Calculated properties

Crystal, Space group, Case, Theory, Remark, Result
reaction MoCp(CO)(NO)* → MoCp(NO)* + CO* on Mo(111), -, -, optB88-vdW//rev-vdW-DF2, the same calculation in rev-vdW-DF2 missed its lab check; a reactant or product has no intact minimum; further bonds break past the saddle, "intrinsic activation energy of the surface step, from the adsorbed reactant 0.26 eV"
an SnS-type monolayer of GeSe, -, "at -1% biaxial strain, uniform polarization reversal at fixed lattice", HSE06 on r²SCAN+rVV10 geometries, not checked against measurements; not at this method's own saddle, energy barrier ΔE for ferroelectric switching 341.53 meV per 4-atom cell
pristine Ru(0001), -, "reaction HfCl4 → HfCl3* + Cl* at a full inhibitor layer of 2,2,6,6-tetramethyl-3,5-heptanedione (enol) (bound by Hthd → C11H19O2* + ½ H2; 1.9 per nm²), lateral cell area 1.57 nm², under 10 Pa of gas", transition-state theory on optB88-vdW//r²SCAN+rVV10, "not checked against measurements; a higher saddle may lie on the way; other bonds change too; the inhibitors move aside, over an unknown barrier; with estimated vibrations", "base-10 logarithm of the per-site net rate in s⁻¹ at 150 °C, assuming no competing reactions 4.2; base-10 logarithm of the per-site net rate in s⁻¹ at 250 °C, assuming no competing reactions 4.1; base-10 logarithm of the per-site net rate in s⁻¹ at 350 °C, assuming no competing reactions 4.1"
non-crystalline In–Ga–Zn oxide with [In]:[Ga]:[Zn] = 2:2:1, -, "O atom (bonded to 3 In and 1 Ga; 3.77 Å from the defect) at interstitial H (charge +1; as a hydroxyl; nearest metals Zn at 2.5 Å, Zn at 2.6 Å, Ga at 2.7 Å, In at 2.7 Å and In at 2.9 Å)", HSE06 on r²SCAN geometries, such values missed their lab check; a learned potential made the glass, ¹⁷O C_Q -1.92 MHz
ZrI3, P63/mcm, -, RPBE//rev-vdW-DF2, not checked against measurements; has imaginary modes, enthalpy of formation (from solid Zr and I₂ gas) -0.96 eV per atom
the Mo vacancy on Mo/Si-terminated A15 Mo3Si(100), -, "ideal cut, lowest-energy termination", PBEsol, not checked against measurements, effective formation energy with chemical potentials set by the stoichiometric bulk crystal at 300 °C 0.98 eV
vitreous Si₃N₄, -, one He atom, transition-state theory on r²SCAN+rVV10, not checked against measurements; a learned potential made the glass; uncertain by an order of magnitude or more; a real film may be far more permeable, "log10 permeability in mol/(m s Pa) at 25 °C (dilute-gas limit, median of 5 cells) -51.8; log10 permeability in mol/(m s Pa) at 200 °C (dilute-gas limit, median of 5 cells) -37.7; log10 permeability in mol/(m s Pa) at 400 °C (dilute-gas limit, median of 5 cells) -30.5; log10 permeability in mol/(m s Pa) at 900 °C (dilute-gas limit, median of 5 cells) -23.3"
gas-phase reaction Ir(hfac)3 → Ir(hfac)2 + hfac, -, hfac: hexafluoroacetylacetonato, r²SCAN-D4//PBE0-D3(BJ), not checked against measurements, bond dissociation enthalpy (BDE) at 298 K 342.4 kJ/mol
the reaction SiHCl* → SiCl* + H* on Co/Si-terminated CoSi(100), -, -, rev-vdW-DF2, -, "d_TS(Si-H), breaking bond 2.40 Å; magnitude of the TS imaginary frequency with the slab atoms held fixed 348 cm^-1; net QTAIM charge on the adsorbate in the transition state 0.12 e; ΔE_ZPE‡ for the forward reaction -0.05 eV"
gaseous W(CO)2(NH3)⁺, -, "quartet, cation of: amminedicarbonyltungsten", PBE0-D3(BJ)//ωB97X-D3(BJ), -, electronic energy of the doublet relative to the quartet 0.24 eV
one Mo atom filling a monovacancy 2.4 Å beneath the Al(111) surface, -, -, r²SCAN+rVV10 on rescaled rev-vdW-DF2 geometries, the same calculation in rev-vdW-DF2 missed its lab check on pure metals, formation energy of substitutional Mo on the Al site (referenced to the elemental solids) -0.61 eV; energy of segregation from the corresponding site 4.7 Å deep to this site (negative if favorable) 0.39 eV
Si₄₂C₁₀O₆₄ model of amorphous silicon oxycarbide containing 9 at.% carbon and no hydrogen, -, "one He atom, guest at the saddle point in one glass model's migration bottleneck, inside a ring with 7 Si and 7 O members, centred 2.3 Å from the nearest atom before gas insertion, tightest contact He to O 2.38 Å", r²SCAN+rVV10, the glass is a bond-switching model, largest harmonic wavenumber of the guest species with the host immobilized 380 cm^-1; rigid-host harmonic frequency ω of guest mode 2 (in descending order of frequency) 250 cm^-1
tungsten(III) chloride (WCl₃), #148, -, RPBE//rev-vdW-DF2, not checked against measurements; has imaginary modes; open d shells are described poorly without a U, Gibbs free energy of formation at 200 °C from solid W and Cl₂ gas at 1 bar (harmonic approximation) -0.392 eV per atom; Gibbs free energy of formation at 300 °C from solid W and Cl₂ gas at 1 bar (harmonic approximation) -0.334 eV per atom; Gibbs free energy of formation at 400 °C from solid W and Cl₂ gas at 1 bar (harmonic approximation) -0.277 eV per atom
isolated slab with 16 metal-atom layers built from bulk P42/nmc Hf₀.₅Zr₀.₅O₂ in the (112) orientation, -, "Miller indices referred to a 3.6 × 3.6 × 5.2 Å cell, alternating Hf and Zr planes, clean surface", r²SCAN+rVV10, this method missed its lab check; it may have no barrier to the lower form; only metastable, "(d_1,2 − d_bulk)/d_bulk for cation planes numbered from the surface (mean over both sides of the slab) -17.4 %; (d_2,3 − d_bulk)/d_bulk for cation planes numbered from the surface (mean over both sides of the slab) 13.1 %; (d_3,4 − d_bulk)/d_bulk for cation planes numbered from the surface (mean over both sides of the slab) -2.7 %; (d_4,5 − d_bulk)/d_bulk for cation planes numbered from the surface (mean over both sides of the slab) 1.2 %; (d_5,6 − d_bulk)/d_bulk for cation planes numbered from the surface (mean over both sides of the slab) 0.0 %; (d_6,7 − d_bulk)/d_bulk for cation planes numbered from the surface (mean over both sides of the slab) -0.1 %"
aqueous equilibrium [NbO(OH)4(H2O)]⁻ + C2H2O4 ⇌ [NbO(C2O4)(OH)2(H2O)]⁻ + 2 H2O, -, "ligand, in any protonation state: oxalate", PBE0-D3(BJ)/SMD//B3LYP-D4 with no outer waters, "not checked against measurements, and ωB97M-V/SMD's mean absolute error on binding constants is 8.1 log units", log_10 K (25 °C) 19.5
XeF₂ adsorbed on the clean α-Al₂O₃(0001) surface, -, "molecular adsorbate, areal density 0.73 nm⁻²", rev-vdW-DF2//r²SCAN+rVV10, "not checked against measurements; at best metastable, as a reacted form is lower in r2SCAN+rVV10", E_ads (negative for stable adsorption) -1.35 eV
wurtzite Al₀.₆₇Sc₀.₃₃N alloyed with Y at 8.33% of the cation sites, -, "(0001) film, ε_xx = ε_yy = +2%, single SQS cell (Al₂₈Sc₁₆Y₄N₄₈), lowest unconstrained switching pathway found, 48 f.u. switched", LDA, not checked against measurements, switching barrier E_b 35.7 meV per formula unit
reaction Mo(s) + MoCl4(g) → 2 MoCl2(s), -, -, rev-vdW-DF2, "this method missed its lab check, putting depositions too far uphill", ΔE_rxn (electronic) -2.56 eV; reaction free energy at 200 °C with each gas at 1 bar -1.34 eV; reaction free energy at 300 °C with each gas at 1 bar -1.11 eV; reaction free energy at 400 °C with each gas at 1 bar -0.87 eV
gaseous IrCp(CO)(PMe3), -, name: carbonyl(cyclopentadienyl)(trimethylphosphine)iridium, ωB97M-V//ωB97X-D3(BJ), the ion is at best metastable, "excess-electron orbital weight outside the occupied free-atom shells (relaxed anion) 8 %; r_rms (added-electron orbital, anion at its optimized geometry) 2.4 Å"
α-cristobalite SiO2(101) with 4.9 F per nm², -, "etch step (*O)SiF3 + CF2(g) → SiF3-CF2-*O (CF2 inserting into the Si-O back bond; once the site has reacted with 2 HF), 1.63 nm² cell", r²SCAN+rVV10, -, d(Si–C) of the new bond in the product 1.91 Å; d(O–C) of the new bond in the product 1.37 Å
Rh₂YSi, #194, at the r2SCAN equilibrium geometry, LAK + Boltzmann transport with a constant mean free path, the same calculation in r2SCAN missed its lab check; so anisotropic that a polycrystal's value can lie far from the mean, n_H(295 K) from the magnitude of the mean Hall coefficient 2.03 ×10²² cm⁻³; Hall mobility at 295 K divided by the mean free path in nm 1.19 cm² V⁻¹ s⁻¹
an isolated pair of neutral H and S atoms, -, "lowest electronic state found, head-on collision, by centre-of-mass energy", scalar-relativistic ωB97M-V, not checked against measurements, r_min(E = 1000 eV) 0.1177 Å; r_min(E = 3000 eV) 0.0543 Å
gas-phase dissociative electron attachment e⁻ + IrCp(PMe3) → IrCp⁻ + PMe3, -, -, ωB97M-V//ωB97X-D3(BJ), not checked against measurements, thermodynamic energy threshold E_thr at 0 K 1.77 eV
OH⁻-induced splitting of Si(OH)₃-OSiH₃ (SiO₂ model cluster) at its Si–O bond under aqueous conditions, -, "plus 4 explicit H2O, etchant conc. 1 M, proceeding associatively", r²SCAN-D4/SMD//B3LYP-D4, this method missed its lab check, "effective activation Gibbs energy at 25 °C (maximum rise above the lowest preceding minimum, reactants included) 63.6 kJ/mol; log10 of the pseudo-first-order Eyring rate constant per bond in s⁻¹ at 25 °C and 1 mol/L etchant 1.7"
CuAu-I ordered InGaAs2, P-4m2, "vacancy of Ga, net spin 0 μB at charge -1 and 1 μB at charge -2", r2SCAN, the spin is unsure; may be a broken-symmetry spin state; depends on the cell's size; this method missed its lab check, (2-/-) defect level above the top of the valence band 0.24 eV; (2-/-) defect level below the bottom of the conduction band 0.06 eV
rearranged F-containing amorphous HfO₂ after adsorption of 5.0 HF/nm², -, 1.20 nm² slab cell, r²SCAN+rVV10, "a rebuilt layer, which a real surface needn't reach; from a provisional projection; one patch of a glass that a learned potential made", "average O-Hf back-bond ICOHP before surface modification (bonds that stay intact, surface O that receives 1 added H) -4.54 eV; final-state average ICOHP of the unbroken back bonds to Hf of surface O atoms having 1 added H neighbors -3.32 eV"
gas-phase dissociation TeH(NMe2)⁺ → TeH + NMe2⁺, -, -, ωB97M-V//ωB97X-D3(BJ), "not checked against measurements; a ground state's spin is unsure; the ion is taken intact, though it has a lower isomer", energy change on dissociation at 0 K 2.90 eV
Si(001) with an overlayer of SiO₂, -, O atom (bonded to 1 H at 0.96 Å and 1 Si at 1.61 Å with an angle of 115°; 3.8 Å into the amorphous SiO2 from the interface) in a stack, HSE06 ΔSCF, atoms' shifts narrowly missed their lab check; one small model of the interface, ΔBE(O 1s) vs. the amorphous SiO₂ interior mean -0.11 eV
monolayer α-In₂Se₃, -, "ε_xx = ε_yy = +1%, geometry optimized from a polar structure, bottom metal CN = 4, top metal CN = 6", HSE06 on r²SCAN+rVV10 geometries, not checked against measurements, valence band maximum at 0.33 of the way from Γ to M relative to the upper vacuum level -7.013 eV; zone-center conduction-band minimum (CBM) measured from the upper-surface vacuum level -5.495 eV
D023 Al3Zr, I4/mmm, r2SCAN structure, HSE06, -, mean Fermi velocity v_F 8.67 ×10⁵ m/s
"WO₃(001) (monoclinic, clean surface)", -, "ordered monolayer of the carboxylic acid C19H38O2 (R-COOH → RCOO* + H*, R = octadecyl, H* on a surface anion), 3.69 molecules/nm², 2 per cell", rev-vdW-DF2, "this kind of calculation missed its lab check; such tilts were far too large; protons moved, so the layer isn't quite the equation's product", average chain tilt angle with respect to the surface normal 49 deg
SnLi, #10, "structure optimized with r2SCAN, axes chosen so that c > a > b", LAK + Boltzmann transport with a constant mean free path, the same calculation in r2SCAN missed its lab check; so anisotropic that a polycrystal's value can lie far from the mean, direction-averaged ordinary low-field Hall coefficient R_H at 295 K (negative for electrons) 1.34 ×10⁻¹⁰ m³/C